DFT results

Calculations on the band of the O-H stretch of hydrogen-bonded OH bonded to two Al (one mode per cell) at the reacting site before the step O-MoF5* + H2O → O-MoF4(OH)* + HF (earlier: MoF6 binds at O-H and loses F as HF) on hydroxylated α-Al2O3(0001) surface with 15.3 bridging OH groups per nm² (simulation cell of 1.4 nm²) with DFT-PBEsol (remark: not checked against measurements) yield an absolute IR intensity A per cell (E-field perpendicular to the surface) of 55 km/mol.
Calculations on the band of the Si-O stretch of OH bonded to Si (mixed with the bend of OH bonded to Si; motion of the slab's own bonds; the lower in wavenumber of 2 such; 2 modes per cell) at the reacting site before the step O-MoCl4* + H2O → O-MoCl3(OH)* + HCl (earlier: MoCl5 binds at O-H and loses Cl as HCl) on alpha-cristobalite SiO2 (101) surface carrying 4.9 × 10¹⁴ single silanols/cm² (simulation cell of 1.6 nm²) with DFT-PBEsol (remark: not checked against measurements) yield an absolute IR intensity A per cell (E-field perpendicular to the surface) of 33 km/mol.
Calculations on the band of the antisymmetric Si-H stretch of SiH2 bonded to Ge and Si (mixed with the Si-H stretch of SiH2 bonded to Si; one mode per cell) at the reacting site after the step Si2H6(g) → Si2H5* + H* (at the two atoms of one dimer (bare Si and bare Ge)) on clean, 2×1-reconstructed (001) face of silicon (simulation cell of 2.4 nm²) with DFT-PBEsol (remark: not checked against measurements; the product may have lower forms) yield an absolute IR intensity A per cell (E-field perpendicular to the surface) of 19 km/mol.
With r2SCAN+rVV10, we obtain for the band of the antisymmetric P-H stretch of PH2 bonded to P (one mode per cell) at the reacting site after the step PH3(g) + H* → PH2* + H2(g) (at a surface P atom; with one H on each dimer) on H-covered In0.5Ga0.5P(001)-2×2 (simulation cell of 1.3 nm²) (remark: not checked against measurements; the product may have lower forms) an absolute IR intensity A per cell (E-field perpendicular to the surface) of 0.3 km/mol.
Calculations on the band of the scissor of NH2 bonded to Si (6 modes per cell) at the reacting site before the step N-MoF5* + NH3 → N-MoF4(NH2)* + HF (earlier: MoF6 binds at N-H and loses F as HF; one surface proton had also moved) on β-Si3N4(0001) with 6.0 NH2/nm² and 6.0 NH/nm² (simulation cell of 1.5 nm²) with DFT-PBEsol (remark: not checked against measurements; rough, from few k-points) yield an IR intensity per cell summed over both in-plane directions of 50 km/mol.
With DFT-PBEsol, we obtain for the band of the Ga-O stretch of OH bonded to Ga (mixed with the bend of OH bonded to two Zn; the lower in wavenumber of 2 such; one mode per cell) on amorphous InGaZnO4 slab bearing 6.9 OH per square nanometer of surface (simulation cell of 1.2 nm²) (remark: not checked against measurements; one small patch, and a learned potential made the glass) an absolute IR intensity A per cell (E-field perpendicular to the surface) of 0.5 km/mol.
With DFT-PBEsol, we obtain for the band of the umbrella of CH3 bonded to N (3 modes per cell) at the reacting site after the step Ge-H* + Hf(NEtMe)4 → Ge-Hf(NEtMe)3* + HNEtMe on Ge(100)-(2×1), with one H on each dimer atom (1.3 nm² cell) (remark: not checked against measurements; the product may have lower forms; rough, from few k-points) an IR intensity per cell summed over both in-plane directions of 90 km/mol.
Calculations on the band of the antisymmetric Si-O stretch of O bonded to two Si (one mode per cell) at the reacting site after the step O-H* + SiMe3(NMe2) → O-SiMe3* + HNMe2 on OH-terminated 4H-SiC(0001) (one OH per surface Si atom) (simulation cell of 1.0 nm²) with DFT-PBEsol (remark: not checked against measurements; an idealized termination; the product may have lower forms; rough, from few k-points) yield an IR intensity per cell summed over both in-plane directions of 9.8 km/mol.
With rev-vdW-DF2, we obtain for the band of the symmetric N-H stretch of weakly hydrogen-bonded NH2 bonded to Al (4 modes per cell) at the reacting site before the step N-H* + Hf(NMe2)4 → N-Hf(NMe2)3* + HNMe2 on AlN(10-10), with one NH2 on each top Al and one H on each top N (0.9 nm² cell) (remark: not checked against measurements) an absolute IR intensity A per cell (E-field perpendicular to the surface) of 0.7 km/mol.
With DFT-PBEsol, we obtain for the band of the C-H stretch of CH bonded to two C and Cu (one mode per cell) at the reacting site after the step aniline → NHPh* + H* (aniline dissociates at a bond to H) on bare Cu(111) (0.9 nm² cell) (remark: not checked against measurements; the product may have lower forms) an absolute IR intensity A per cell (E-field perpendicular to the surface) of 0.4 km/mol.
With DFT-PBEsol, we obtain for the band of the O-H stretch of OH bonded to two In (3 modes per cell) on hydroxylated bixbyite In2O3(111), with 3.4 bridging OH per nm² (1.8 nm² cell) (remark: not checked against measurements; rough, from few k-points) an IR intensity per cell summed over both in-plane directions of 1.2 km/mol.
Calculations on the band of the O-H stretch of OH bonded to two Zr (the higher in wavenumber of 2 such; one mode per cell) at the reacting site after the step O-H* + MoO2Cl2 → O-MoO2Cl* + HCl on hydroxylated monoclinic ZrO2(-111), with 4.5 bridging OH per nm² (1.3 nm² cell) with DFT-PBEsol (remark: not checked against measurements; the product may have lower forms; rough, from few k-points) yield an IR intensity per cell summed over both in-plane directions of 11 km/mol.
With rev-vdW-DF2, we obtain for the band of the bend of OH bonded to two Hf (the higher in wavenumber of 2 such; 2 modes per cell) at the reacting site before the step O-H* + SiMe3(NMe2) → O-SiMe3* + HNMe2 on hydroxyl-terminated monoclinic HfO2(-111) with 2.3 terminal and 2.3 bridged OH per nm² (simulation cell of 1.3 nm²) (remark: not checked against measurements) an absolute IR intensity A per cell (E-field perpendicular to the surface) of 1.4 km/mol.
Calculations on the band of the symmetric C-H stretch of CH3 bonded to C (one mode per cell) at the reacting site after the step EtSH → SEt* + H* (EtSH dissociates at a bond to H) on clean (110) surface of molybdenum (simulation cell of 1.1 nm²) with DFT-PBEsol (remark: not checked against measurements; the product may have lower forms) yield an absolute IR intensity A per cell (E-field perpendicular to the surface) of 3.3 km/mol.
Calculations on the band of the bend of OH bonded to two Sn (the lower in wavenumber of 2 such; 6 modes per cell) on hydroxylated rutile SnO2(110), with 4.7 terminal OH and 4.7 bridging OH per nm² (simulation cell of 1.3 nm²) with r2SCAN+rVV10 (remark: not checked against measurements) yield an absolute IR intensity A per cell (E-field perpendicular to the surface) of 170 km/mol.
Calculations on the band of the torsion of OH2 bonded to Zn (mixed with the bend of OH bonded to Zn; 4 modes per cell) on hydroxylated (10-10) surface of wurtzite ZnO (3.0 terminal OH/nm², 3.0 bridging OH/nm², 3.0 H2O/nm²) (simulation cell of 1.3 nm²) with DFT-PBEsol (remark: not checked against measurements; rough, from few k-points) yield an IR intensity per cell summed over both in-plane directions of 5.4 km/mol.
Calculations on the band of the O-H stretch of hydrogen-bonded OH2 bonded to Ga (the 5th highest in wavenumber of 5 such; one mode per cell) on GaN(0001) slab with its topmost Ga atoms present as 75% Ga–OH and 25% Ga–H2O (simulation cell of 1.0 nm²) with DFT-PBEsol (remark: not checked against measurements; the slab has an unscreened polarization field) yield an absolute IR intensity A per cell (E-field perpendicular to the surface) of 2.1 km/mol.
Calculations on the band of the bend of SH bonded to three Zn (mixed with the rock of SH2 bonded to Zn; bend of SH bonded to Zn; 5 modes per cell) on mixed adlayer of H2S, SH and H on sphalerite-structure ZnS(110), formed by adsorbing one molecule per top-layer Zn and dissociating a third of the molecules (simulation cell of 1.2 nm²) with rev-vdW-DF2 (remark: not checked against measurements) yield an absolute IR intensity A per cell (E-field perpendicular to the surface) of 4.7 km/mol.
Calculations on the band of the up-and-down vibration of H bonded to three Ru (one mode per cell) at the reacting site after the step N2H4 → NHNH2* + H* (N2H4 dissociates at a bond to H) on clean (0001) surface of ruthenium (simulation cell of 1.0 nm²) with DFT-PBEsol (remark: not checked against measurements; the product may have lower forms) yield an absolute IR intensity A per cell (E-field perpendicular to the surface) of 0.2 km/mol.